| formula | space group | system | theory | remark | conduction-band effective mass [m_e] |
|---|---|---|---|---|---|
| monoclinic In₅P₂As₃ | C2, #5 | - | HSE06 hybrid DFT | - | 0.05 |
| orthorhombic Ba₄SO₃ | Cmce, #64 | - | DFT (PBEsol) | - | 0.49 |
| Pt3Sn2SeS9 | Cm | - | SCAN+rVV10 | - | 0.75 |
| orthorhombic K₂LiAlP₂ | Ibam, #72 | - | HSEsol | - | 0.52 |
| trigonal Mg₂MnI₆ | P-31m, #162 | - | r2SCAN+SOC | doubtful | 1.41 |
| monoclinic Ga₂Se₃ (gallium sesquiselenide) | C2/m, #12 | 2D sheet, 1 layer | r2SCAN+D3(BJ) | - | 0.21 |
| tetragonal Sr₄CaBi₂O₂ | P4/mmm, #123 | - | SCAN | - | 0.16 |
| trigonal In₂SnSiO₆ | P31m, #157 | - | r2SCAN meta-GGA | - | 0.26 |
| orthorhombic Zr₂SSe₃ | Pmn2₁, #31 | - | rev-vdW-DF2 | - | 0.57 |
| monoclinic Zn₂Cd₃STe₄ | Cm, #8 | - | DFT (PBEsol) | doubtful: it relaxed to a cell whose proportions differ from the given one's by over 8% | 0.07 |
| triclinic BeAg₂SiTe₃Se | P1, #1 | - | r2SCAN meta-GGA | - | 0.31 |
| monoclinic Ba₂Ca₇Se₃Te₆ | Cm, #8 | - | HSE06 hybrid DFT | doubtful | 0.36 |
| BiRhBr6 | C2 | - | rVV10 | - | 1.16 |
| orthorhombic Rb₂CuAuI₂Br₄ | Fmmm, #69 | - | DFT-LDA | - | 0.46 |
| trigonal Hg₃InGa₂Te₃I₃ | P31m, #157 | - | DFT-LDA | doubtful | 0.11 |
| hexagonal K₂HfF₆ (potassium hafnium fluoride) | P-62m, #189 | - | rSCAN | - | 0.66 |
| Sr3CaAl4O10 | P1 | - | N12 | - | 0.44 |
| monoclinic TaWReS₆ | Cm, #8 | - | rVV10 | - | 1.01 |
| rhombohedral Y₂CBr₂ | R-3m, #166 | - | HSE06+D3 | - | 0.54 |
| rhombohedral SiSb₂Te₄ | R-3m, #166 | 2D sheet, 1 layer | optPBE-vdW | - | 0.09 |
| monoclinic Fe₄TeSe₃S₄ | Cm, #8 | - | mBEEF | - | 1.57 |
| Li2TlI3 | P-4m2 | - | r2SCAN+rVV10 | - | 0.45 |
| B12SbP | R3m | - | WC | - | 0.34 |
| MnNiS2O8 | P-3m1 | - | HSE06 hybrid DFT | doubtful | 4.94 |
| monoclinic CdAl₄P₄S | Cm, #8 | - | r2SCAN meta-GGA | doubtful | 0.35 |
| monoclinic Sc₂SeSTe | Cm, #8 | - | rVV10 | doubtful: the gap is so narrow that the bands may be inverted | 0.52 |
| orthorhombic InGeI₃ | Cmcm, #63 | - | DFT (PBEsol) | - | 0.29 |
| orthorhombic Sr₈BiSb₃O₂ | Amm2, #38 | - | PBEsol+D3(BJ) | - | 0.20 |
| monoclinic Cu₃AgCd₂Si₂Te₈ | C2, #5 | - | DFT (PBEsol) | - | 0.05 |
| cubic Rb₂ReI₆ | Fm-3m, #225 | - | HSE06 hybrid DFT | not the ground state | 1.05 |
| monoclinic Ba₂Au₄SiGeS₄Se₄ | P2, #3 | - | TASK | - | 0.49 |
| monoclinic Zn₃Sn₂SiO₉ | C2, #5 | - | r2SCAN meta-GGA | - | 0.34 |